Calculated properties

gaseous VCl3(NHtBu)⁻, triplet, anion of: (tert-butylamido)trichlorovanadium; r2SCAN-D4//ωB97X-D3(BJ) (remark: the singlet is spin-contaminated, so the true gap is probably about twice this); ΔE(triplet → singlet) excluding zero-point energy 0.61 eV